At the r2SCAN+rVV10 level, La2Hf2O5Te2 (I4/mmm, #139) shows an electron occupation of the 5d subshell per lanthanum atom of 1.6, a mean energy of the filled lanthanum 5d states measured from the valence band edge of -3.51 eV, an electron occupation of the 4f subshell per lanthanum atom of 0.2, a mean energy of the filled lanthanum 4f states measured from the valence band edge of -2.41 eV, an electron occupation of the 5d subshell per hafnium atom of 1.7 and a mean energy of the filled hafnium 5d states measured from the valence band edge of -5.53 eV.
At the r²SCAN level, U2Os2Zn (Immm) shows an electron occupation of the 6d subshell per uranium atom of 3.1, a U 6d-band center vs. EF (occupied states) of -2.90 eV, an electron occupation of the 5f subshell per uranium atom of 2.9, a U 5f-band center vs. EF (occupied states) of -1.09 eV, an electron occupation of the 5d subshell per osmium atom of 6.8 and an Os 5d-band center vs. EF (occupied states) of -2.73 eV.
At the r²SCAN level, Mn2TiGa (Fm-3m, #225) shows an electron occupation of the 3d subshell per manganese atom of 5.7, a Mn 3d-band center vs. EF (occupied states) of -2.38 eV, an electron occupation of the 3d subshell per titanium atom of 3.1, a Ti 3d-band center vs. EF (occupied states) of -1.43 eV, an electron occupation of the 4s subshell per gallium atom of 1.3 and a Ga 4s-band center vs. EF (occupied states) of -7.33 eV.
According to r2SCAN+rVV10, ZnBr2·2H2O (Immm, #71) has an electron occupation of the 4p subshell per bromine atom of 5.6 and a mean energy of the filled bromine 4p states measured from the valence band edge of -1.03 eV.
At the r2SCAN+rVV10 level, BaYAu2Sb2 (P-3m1, #164) shows an electron occupation of the 5p subshell per barium atom of 6.0, a Ba 5p-band center vs. EF (occupied states) of -14.41 eV, an electron occupation of the 4d subshell per yttrium atom of 2.2, an Y 4d-band center vs. EF (occupied states) of -2.94 eV, an electron occupation of the 5d subshell per gold atom of 9.7 and an Au 5d-band center vs. EF (occupied states) of -5.44 eV.
According to r²SCAN, NiAu5 (Cmmm, #65) has an electron occupation of the 3d subshell per nickel atom of 8.9, a Ni 3d-band center vs. EF (occupied states) of -1.06 eV, an electron occupation of the 5d subshell per gold atom of 9.8 and an Au 5d-band center vs. EF (occupied states) of -4.42 eV.
At the r²SCAN level, KLuTa6Cl18 (R3, #146) shows an electron occupation of the 3p subshell per potassium atom of 6.0, a mean energy of the filled potassium 3p states measured from the valence band edge of -14.68 eV, an electron occupation of the 5d subshell per lutetium atom of 1.7, an electron occupation of the 4f subshell per lutetium atom of 14, a mean energy of the filled lutetium 4f states measured from the valence band edge of -5.54 eV and an electron occupation of the 5d subshell per tantalum atom of 3.5.
According to r²SCAN, Sr5SiO4Br6 (C2/c, #15) has an electron occupation of the 3p subshell per silicon atom of 0.9, a mean energy of the filled silicon 3p states measured from the valence band edge of -3.38 eV, an electron occupation of the 2p subshell per oxygen atom of 5.3, a mean energy of the filled oxygen 2p states measured from the valence band edge of -1.78 eV, an electron occupation of the 4p subshell per bromine atom of 5.7 and a mean energy of the filled bromine 4p states measured from the valence band edge of -1.38 eV.
According to r²SCAN, NaScNb(PO4)3 (R3c, #161) has an electron occupation of the 2p subshell per oxygen atom of 5.0 and a mean energy of the filled oxygen 2p states measured from the valence band edge of -2.93 eV.
According to r²SCAN, Ba3InGe (Fmmm, #69) has an electron occupation of the 5p subshell per barium atom of 6.0, a Ba 5p-band center vs. EF (occupied states) of -14.16 eV, an electron occupation of the 5s subshell per indium atom of 1.5, an In 5s-band center vs. EF (occupied states) of -5.01 eV, an electron occupation of the 5p subshell per indium atom of 3.0 and an In 5p-band center vs. EF (occupied states) of -1.06 eV.
According to r²SCAN, Pt7GaGe2 (I4/mmm, #139) has an electron occupation of the 5d subshell per platinum atom of 9.0, a Pt 5d-band center vs. EF (occupied states) of -3.51 eV, an electron occupation of the 4s subshell per gallium atom of 1.2, a Ga 4s-band center vs. EF (occupied states) of -7.39 eV, an electron occupation of the 4p subshell per gallium atom of 2.1 and a Ga 4p-band center vs. EF (occupied states) of -4.80 eV.
At the r2SCAN+rVV10 level, C16H10CoN12 (C2/m) shows an electron occupation of the 1s subshell per hydrogen atom of 0.6 and a mean energy of the filled hydrogen 1s states measured from the valence band edge of -6.66 eV.
According to r²SCAN, Rb4Ge3B6O17 (Cc, #9) has an electron occupation of the 2p subshell per boron atom of 1.1, a mean energy of the filled boron 2p states measured from the valence band edge of -5.04 eV, an electron occupation of the 2p subshell per oxygen atom of 5.0 and a mean energy of the filled oxygen 2p states measured from the valence band edge of -2.84 eV.
According to r²SCAN, Ti5GeSb2 (I4/mcm) has an electron occupation of the 5s subshell per antimony atom of 1.5, a Sb 5s-band center vs. EF (occupied states) of -10.51 eV, an electron occupation of the 5p subshell per antimony atom of 3.8 and a Sb 5p-band center vs. EF (occupied states) of -3.90 eV.
According to r²SCAN, BaY4Si5O17 (P2_1/m, #11) has an electron occupation of the 5p subshell per barium atom of 5.9, a mean energy of the filled barium 5p states measured from the valence band edge of -10.33 eV, an electron occupation of the 4d subshell per yttrium atom of 1.1, a mean energy of the filled yttrium 4d states measured from the valence band edge of -2.72 eV, an electron occupation of the 3p subshell per silicon atom of 0.9 and a mean energy of the filled silicon 3p states measured from the valence band edge of -3.89 eV.
At the r²SCAN level, Np2Co2In (P4/mbm, #127) shows an electron occupation of the 6d subshell per neptunium atom of 2.8, a Np 6d-band center vs. EF (occupied states) of -2.42 eV, an electron occupation of the 5f subshell per neptunium atom of 4.0, a Np 5f-band center vs. EF (occupied states) of -0.99 eV, an electron occupation of the 3d subshell per cobalt atom of 7.7 and a Co 3d-band center vs. EF (occupied states) of -2.14 eV.
According to r²SCAN, TiMnGe (P-62m, #189) has an electron occupation of the 3d subshell per titanium atom of 3.0, a Ti 3d-band center vs. EF (occupied states) of -1.69 eV, an electron occupation of the 3d subshell per manganese atom of 5.7, a Mn 3d-band center vs. EF (occupied states) of -2.74 eV, an electron occupation of the 4s subshell per germanium atom of 1.4 and a Ge 4s-band center vs. EF (occupied states) of -9.45 eV.
According to r²SCAN, Rb2Cu3AcF12 (R-3m) has an electron occupation of the 4p subshell per rubidium atom of 6.0, a Rb 4p-band center vs. EF (occupied states) of -9.25 eV, an electron occupation of the 3d subshell per copper atom of 8.9, a Cu 3d-band center vs. EF (occupied states) of -3.18 eV, an electron occupation of the 6d subshell per actinium atom of 0.8 and an Ac 6d-band center vs. EF (occupied states) of -4.64 eV.
At the r2SCAN+rVV10 level, C15H12Br2N2 (P-1, #2) shows an electron occupation of the 4p subshell per bromine atom of 5.0 and a mean energy of the filled bromine 4p states measured from the valence band edge of -2.89 eV.
According to r²SCAN, Nb2V3As2 (C2/m, #12) has an electron occupation of the 4d subshell per niobium atom of 4.4, a Nb 4d-band center vs. EF (occupied states) of -2.43 eV, an electron occupation of the 3d subshell per vanadium atom of 4.0, a V 3d-band center vs. EF (occupied states) of -1.90 eV, an electron occupation of the 4s subshell per arsenic atom of 1.5 and an As 4s-band center vs. EF (occupied states) of -12.67 eV.
According to r²SCAN, YMnFeB2 (I-4m2, #119) has an electron occupation of the 4d subshell per yttrium atom of 2.0, an Y 4d-band center vs. EF (occupied states) of -3.13 eV, an electron occupation of the 3d subshell per manganese atom of 5.8, a Mn 3d-band center vs. EF (occupied states) of -2.38 eV, an electron occupation of the 3d subshell per iron atom of 6.7 and a Fe 3d-band center vs. EF (occupied states) of -2.59 eV.
At the r²SCAN level, InCr5Se8 (C2/m, #12) shows an electron occupation of the 5s subshell per indium atom of 1.8, a mean energy of the filled indium 5s states measured from the valence band edge of -3.81 eV, an electron occupation of the 5p subshell per indium atom of 0.9, an electron occupation of the 3d subshell per chromium atom of 4.7, a mean energy of the filled chromium 3d states measured from the valence band edge of -2.37 eV and an electron occupation of the 4p subshell per selenium atom of 4.6.
According to r²SCAN, Ag14ZnSi (Amm2, #38) has an electron occupation of the 4d subshell per silver atom of 9.9, an Ag 4d-band center vs. EF (occupied states) of -4.85 eV, an electron occupation of the 3d subshell per zinc atom of 10, a Zn 3d-band center vs. EF (occupied states) of -7.71 eV, an electron occupation of the 3p subshell per silicon atom of 3.3 and a Si 3p-band center vs. EF (occupied states) of -3.49 eV.
According to r²SCAN, LaIr3AuB (P6/mmm, #191) has an electron occupation of the 5d subshell per lanthanum atom of 2.1, a La 5d-band center vs. EF (occupied states) of -3.11 eV, an electron occupation of the 4f subshell per lanthanum atom of 0.2, a La 4f-band center vs. EF (occupied states) of -1.99 eV, an electron occupation of the 5d subshell per iridium atom of 7.9 and an Ir 5d-band center vs. EF (occupied states) of -2.75 eV.